DFT results

According to r2SCAN, the (100) CdGeNa surface [P21/c] has a work function of 3.3 eV.
At the PBEsol level, the (101) Se7Sn5 surface [C2/m] shows a work function of 5.0 eV.
According to PBEsol, the (310) surface of Tb2MgGe2 [P4/mbm] has a work function of 3.7 eV.
According to r2SCAN, the (10-14) surface of AuSn2P [R-3m] has a work function of 4.3 eV.
At the r²SCAN+rVV10 level, the (10-11) Au2Pa surface [P6/mmm] shows a work function of 3.9 eV.
At the r2SCAN level, the (012) Al4FeTh surface [Pmma] shows a work function of 4.1 eV.
At the r²SCAN+rVV10 level, the (10-10) surface of Lu [P63/mmc] shows a work function of 3.6 eV. When Lu (P63/mmc) is measured, the work function is 3.14 eV (thermionic).
At the r2SCAN level, the (102) As2BaCuMn surface [P4/nmm] shows a work function of 3.9 eV.